Simulation summary

KCu4O3 (P4/mmm) / PBE (remark: doubtful: it includes the strain energy of another functional's geometry) / E_f: -0.34 eV/atom
Na5InS4 (P21/m), (010) biaxial strain, ε = +0.75% / PBEsol / calculated E_g: 1.99 eV